Calculations on the H interstitial neighboring the H interstitial in GaSb-I (charge 0, C1 but nearly Cs symmetry, local vibrational mode: the highest of 4, mainly a stretch of H-H) with r2SCAN yield a harmonic isotopic wavenumber shift for H → D substitution at both H sites of the defect of -1202.7 cm-1 and a harmonic isotopic frequency ratio ω_H/ω_D (D substituted at both H sites of the defect) of 1.414.

With r2SCAN, we obtain for a Na substitutional on Cu neighboring the H interstitial in cuprite Cu2O (charge +1, C1 symmetry, local vibrational mode: the 5th highest of 6, mostly of atoms other than the defect's H, in a phonon gap) (remark: its lab check passed, but had no case like this; the structure may be metastable in r2SCAN) a deuterium isotopic shift Δν in the harmonic approximation (D substituted for the defect H) of -17.1 cm-1, a harmonic frequency ratio r = ω(H)/ω(D) for deuterium substitution of the defect's hydrogen of 1.042 and a Δω_harm (¹⁶O → ¹⁸O at an O site 0.98 Å from the defect H) of -16.6 cm-1.

With r2SCAN, we obtain for a Mg substitutional on Ga neighboring a Si substitutional on Ga in cubic GaP (charge 0, Cs symmetry, local vibrational mode: the 4th highest of 4 found about its light atoms, in a phonon gap) (remark: its lab check passed, but had no case like this) a ²⁸Si→³⁰Si isotope shift of the harmonic frequency for the defect's Si atom of -1.0 cm-1.

With r2SCAN, we obtain for substitutional Ga neighboring substitutional Si in diamond-cubic Ge (at the measured lattice, charge -1, C3v symmetry, local vibrational mode: the highest of 2, mainly a stretch of Ga-Si) a ²⁸Si→³⁰Si isotope shift of the harmonic frequency for the defect's Si atom of -10.4 cm-1.

Calculations on Si on In's site next to a vacancy of In in bixbyite In2O3 (Ia-3) (charge -2, C1 symmetry, local vibrational mode: the 4th highest of 4) with r2SCAN (remark: its lab check passed, but had no case like this) yield a ²⁸Si→³⁰Si isotope shift of the harmonic frequency for the defect's Si atom of -5.8 cm-1.

With r2SCAN, we obtain for a C substitutional on N neighboring a Ca substitutional on Al in 2H-AlN (charge +4, C1 symmetry, local vibrational mode: the only one, mainly a stretch of N-C) a ¹²C→¹³C isotope shift of the harmonic frequency for the defect's C atom of -48.4 cm-1 and a change in harmonic vibrational frequency upon ¹⁵N labeling of one ¹⁴N located 1.17 Å from the C of the defect of -30.4 cm-1.

Calculations on a Ti substitutional on Hf neighboring the N interstitial in monoclinic HfO2 (P21/c, No. 14) (charge +2, C1 symmetry, local vibrational mode: the 2nd highest of 2, an asymmetric O-N-O stretch) with r2SCAN (remark: its lab check passed, but had no case like this) yield a Δω_harm (¹⁴N → ¹⁵N at the defect N) of -19.0 cm-1.

With r2SCAN, we obtain for F on O's site next to N on O's site in hexagonal La2O3 (P-3m1) (charge -2, at a 6-fold site of O and a 4-fold site of O, C1 symmetry, local vibrational mode: the only one) (remark: its lab check passed, but had no case like this; may lie within the host's longitudinal optical band) a Δω_harm (¹⁴N → ¹⁵N at the defect N) of -13.1 cm-1.

Calculations on an Al substitutional on Y neighboring a F substitutional on O in cubic O3Y2 (charge +1, C1 symmetry, local vibrational mode: the only one, mainly a stretch of O-Al) with r2SCAN (remark: its lab check passed, but had no case like this; may lie within the host's longitudinal optical band) yield a Δω_harm (¹⁶O → ¹⁸O at an O site 1.82 Å from the defect Al) of -12.3 cm-1.

Calculations on La on Zr's site next to interstitial H in ZrSiO4 (I41/amd) (charge 0, C1 symmetry, local vibrational mode: the highest of 4, mainly a stretch of O-H) with r2SCAN (remark: rough, as the stretch pulls hard on its neighbours) yield a deuterium isotopic shift Δν in the harmonic approximation (D substituted for the defect H) of -887.3 cm-1, a harmonic frequency ratio r = ω(H)/ω(D) for deuterium substitution of the defect's hydrogen of 1.373 and a Δω_harm (¹⁶O → ¹⁸O at an O site 0.99 Å from the defect H) of -10.6 cm-1.

Calculations on an Al substitutional on Si neighboring a Zr substitutional on Si in quartz (O2Si) (P3221, No. 154) (charge 0, C1 symmetry, local vibrational mode: the only one, mostly of atoms other than the defect's Al, in a phonon gap) with r2SCAN (remark: its lab check passed, but had no case like this) yield a Δω_harm (¹⁶O → ¹⁸O at an O site 1.75 Å from the defect Al) of -36.3 cm-1.

Calculations on a Mg substitutional on Zn neighboring a Si substitutional on Zn in wurtzite OZn (P63mc, No. 186) (charge +2, Cs symmetry, local vibrational mode: the 3rd highest of 9 found about its light atoms) with r2SCAN (remark: its lab check passed, but had no case like this; further local modes may be missing) yield a ²⁸Si→³⁰Si isotope shift of the harmonic frequency for the defect's Si atom of -12.2 cm-1 and a Δω_harm (¹⁶O → ¹⁸O at an O site 1.67 Å from the defect Si) of -13.2 cm-1.